Simulation summary

compound & symmetry & case & method & remark & result \\
\hline
single Fe atom on freestanding single-vacancy (SV) graphene, one C atom removed & - & - & rev-vdW-DF2 on r²SCAN+rVV10 geometries & the same calculation in r2SCAN+rVV10 missed its lab check & binding energy (at its deepest site, against the free atom, positive if bound) 7.16 eV; energy relative to an adatom on the pristine sheet (at its deepest site) -6.62 eV \\
one Na atom on free-standing pristine monolayer GaSe & - & - & RPBE on r²SCAN+rVV10 geometries & the same calculation in r2SCAN+rVV10 missed its lab check; may not be converged & binding energy (at its deepest site, against the free atom, positive if bound) 0.50 eV; energy relative to the free atom (at the transition state for passing through) 1.21 eV \\
cubic Al & Fm-3m & interstitial B paired with interstitial N, 108-site supercell, 3.27 Å apart, sharing 1 host neighbour, B beside 6 Al, N beside 4 Al & PBEsol on rescaled r²SCAN geometries & not checked against measurements; takes r2SCAN's k-mesh correction, which is too large for this functional & binding energy (positive if they attract) 0.212 eV \\
lone Sb atom on a free-standing graphene membrane with a divacancy, 4 of its perimeter carbon atoms being replaced by O & - & - & RPBE on r²SCAN+rVV10 geometries & the same calculation in r2SCAN+rVV10 missed its lab check & binding energy (at its deepest site, against the free atom, positive if bound) -0.12 eV; energy relative to the free atom (at the transition state for passing through) 2.15 eV; energy relative to an adatom on the pristine sheet (at its deepest site) 0.03 eV; energy relative to an adatom on the pristine sheet (at the transition state for passing through) 2.06 eV \\